Calculations on Cu3MnTe4 [P-43m, No. 215] with DFT (LDA) yield a V/N of 22.7 Å3/atom. With DFT (r2SCAN), we obtain for InAuPdLa [R3m, No. 160] a V/N of 23.2 Å3/atom. With DFT (PBEsol), we obtain for YLu2Ni3In3 [Amm2] a V/N of 18.9 Å3/atom. Calculations on Al3Co8B [P422, No. 89] with DFT (PBEsol) yield a V/N of 11.0 Å3/atom. With DFT (PBEsol), we obtain for Zn3AsPO8 [P1, No. 1] a V/N of 11.7 Å3/atom. Calculations on Hf3Zr3Ge2P [P-62m, No. 189] with DFT (r2SCAN) yield a V/N of 19.1 Å3/atom. Calculations on Zn8Pt [I4/mmm, No. 139] with hybrid DFT (HSE06) yield a V/N of 14.5 Å3/atom. With DFT (r2SCAN), we obtain for LiK5As2 [R-3m, No. 166] a V/N of 32.3 Å3/atom. Calculations on Sn2Gd [Cmcm, No. 63] with MACE-MPA-0 (machine-learned potential) yield a V/N of 27.1 Å3/atom. Calculations on Bi2Sb4O8BrCl [I4/mmm] with TPSS yield a V/N of 16.6 Å3/atom. Calculations on Sb5Se5S2 [C2/m, No. 12] with DFT (PBEsol) yield a V/N of 25.8 Å3/atom. With DFT (r2SCAN), we obtain for ZnGe2O5 [C2/c, No. 15] a V/N of 11.3 Å3/atom. With BEEF-vdW, we obtain for SrAg2Te2 [I4/mmm] a V/N of 29.1 Å3/atom. Calculations on Pb3InRu2 [Fmmm, No. 69] with GAM yield a V/N of 25.2 Å3/atom. With r²SCAN+D3(BJ), we obtain for Mo2Nb2S7Se [Cm, No. 8] a V/N of 19.0 Å3/atom. Calculations on AlHf4P [P4/mcc, No. 124] with DFT (PBEsol) yield a V/N of 18.4 Å3/atom. Calculations on Au8In [I4/mmm] with SOGGA yield a V/N of 17.1 Å3/atom. With hybrid DFT (HSE06), we obtain for NiCu3RuCoW2 [C2/m, No. 12] (remark: doubtful) a V/N of 13.0 Å3/atom. With DFT (PBEsol), we obtain for CeO [Fm-3m] a V/N of 14.9 Å3/atom. Calculations on Rh2LaSi2N [I4/mmm, No. 139] with DFT (r2SCAN) yield a V/N of 15.9 Å3/atom. Calculations on Co2Cr2V3Ta [I4mm, No. 107] with DFT (PBEsol) yield a V/N of 12.3 Å3/atom. With DFT (PBEsol), we obtain for SnAu2BaS4 [I222, No. 23] a V/N of 25.4 Å3/atom. With r²SCAN+D3(BJ), we obtain for AlW2V3 [P4/mmm, No. 123] a V/N of 14.2 Å3/atom. Calculations on AlGa3Zr3 [C2/m, No. 12] with DFT (PBEsol) yield a V/N of 18.2 Å3/atom.